Calculated properties

Q: What does PBEsol give for wz-AlN:B,Gd with 8.33% B and 8.33% Gd as percentages of all cation sites (stress-free, one quasi-random Al40B4Gd4N48 cell) (remark: the same calculation in r2SCAN+rVV10 missed its lab check)?
A: The electromechanical coupling coefficient k_t² is 9.3 %.

Task: estimate the LDA result for Sc-doped wurtzite GaN with Sc on 8.33% of cation sites (stress-free, one quasi-random Ga44Sc4N48 cell) (remark: not checked against measurements).
Answer: electromechanical coupling coefficient k_t² 2.8 %

Task: estimate the r²SCAN+rVV10 result for wz-AlN:Y (16.7 at.% of cations) with Y in unbroken [0001] columns (stress-free, Al40Y8N48 cell) (remark: this method missed its lab check).
Answer: electromechanical coupling coefficient k_t² 8.3 %

Task: estimate the LDA result for wurtzite AlN with Mg on 8.33% of the cation sites and Zr on 8.33% of the cation sites ((0001) film at 0% biaxial strain, one quasi-random Al40Mg4Zr4N48 cell) (remark: the same calculation in r2SCAN+rVV10 missed its lab check).
Answer: electromechanical coupling coefficient k_t² 12.9 %

Q: What does r2SCAN give for wz-AlN:Sc (33.3 at.% of cations) with Sc in unbroken [0001] columns (stress-free, Al32Sc16N48 cell) (remark: the same calculation in r2SCAN+rVV10 missed its lab check)?
A: The electromechanical coupling coefficient k_t² is 17.2 %.

Q: What does r2SCAN give for wz-GaN:Mg,Ti with 8.33% Mg and 8.33% Ti as percentages of all cation sites ((0001) film at +2% biaxial strain, one quasi-random Ga40Mg4Ti4N48 cell) (remark: not checked against measurements)?
A: The electromechanical coupling coefficient k_t² is 4.7 %.

Task: estimate the r2SCAN result for Lu-doped wurtzite AlN with Lu on 33.3% of cation sites ((0001) film at -2% biaxial strain, one quasi-random Al32Lu16N48 cell) (remark: the same calculation in r2SCAN+rVV10 missed its lab check).
Answer: electromechanical coupling coefficient k_t² 8.0 %

Task: estimate the LDA result for silicon-doped wurtzite GaN (18.8% of the cation sites) with 6.25% compensating cation vacancies (stress-free, one quasi-random Ga36Si9N48 cell) (remark: not checked against measurements).
Answer: electromechanical coupling coefficient k_t² 2.1 %

Q: What does r²SCAN+rVV10 give for La-doped wurtzite GaN with La on 8.33% of cation sites ((0001) film at -3% biaxial strain, one quasi-random Ga44La4N48 cell) (remark: not checked against measurements)?
A: The electromechanical coupling coefficient k_t² is 0.7 %.

Q: What does r²SCAN+rVV10 give for wz-GaN:Mg,Ti with 16.7% Mg and 16.7% Ti as percentages of all cation sites ((0001) film at 0% biaxial strain, one quasi-random Ga32Mg8Ti8N48 cell) (remark: not checked against measurements)?
A: The electromechanical coupling coefficient k_t² is 4.0 %.

Task: estimate the r2SCAN result for w-AlN:In with In at 8.33% of cation sites, located in every other (0001) cation plane (stress-free, Al44In4N48 cell) (remark: the same calculation in r2SCAN+rVV10 missed its lab check).
Answer: electromechanical coupling coefficient k_t² 5.7 %

Q: What does r2SCAN give for wurtzite AlN with Ca on 8.33% of the cation sites and Hf on 8.33% of the cation sites ((0001) film at -2% biaxial strain, one quasi-random Al40Ca4Hf4N48 cell) (remark: the same calculation in r2SCAN+rVV10 missed its lab check)?
A: The electromechanical coupling coefficient k_t² is 4.5 %.

Q: What does r²SCAN+rVV10 give for La-doped wurtzite Al0.67Sc0.33N with La on 16.7% of cation sites ((0001) film at -2% biaxial strain, one quasi-random Al24Sc16La8N48 cell) (remark: this method missed its lab check)?
A: The electromechanical coupling coefficient k_t² is 7.9 %.

Task: estimate the r²SCAN+rVV10 result for wurtzite Zn0.67Mg0.33O with Li on 8.33% of the cation sites and compensating vacancies on 4.17% of the O sites (stress-free, one quasi-random Zn28Mg16Li4O46 cell) (remark: not checked against measurements).
Answer: electromechanical coupling coefficient k_t² 15.5 %

Q: What does PBEsol give for wz-AlN:Zn,V with 4.17% Zn and 2.08% V as percentages of all cation sites (stress-free, one quasi-random Al45Zn2VN48 cell) (remark: the same calculation in r2SCAN+rVV10 missed its lab check)?
A: The electromechanical coupling coefficient k_t² is 7.3 %.

Q: What does r2SCAN give for Sc-doped wurtzite GaN with Sc on 4.17% of cation sites (stress-free, one quasi-random Ga46Sc2N48 cell) (remark: not checked against measurements)?
A: The electromechanical coupling coefficient k_t² is 1.8 %.